r²SCAN shifted to the HSE06 gap gives thorium oxytelluride (ThOTe) (space group P4/nmm, #129) a refractive index at long wavelengths of 2.82, an electronic permittivity of 7.96, a refractive index at 589 nm of 3.30, a birefringence at long wavelengths of 0.335, a birefringence at 589 nm of 0.663 and an onset of direct absorption at 1 per μm of 1.67 eV.

r²SCAN shifted to the HSE06 gap gives Ca2LaRuO6 (space group Pc) a refractive index at long wavelengths of 2.20, an electronic permittivity of 4.82, a refractive index at 589 nm of 2.31, a birefringence at long wavelengths of 0.047, a birefringence at 589 nm of 0.066 and a Abbe number of 11.